Computed values

Within HSE06 on r2SCAN geometries, an interstitial Ag solute atom in organically modified silicate glass (SiCOH) with two methyl groups to every three Si (charge +1, mean over cells) (remark: not checked against measurements; the glass is a bond-switching model) is found to have a migration barrier over 10 Å from the lowest-energy site of 0.64 eV.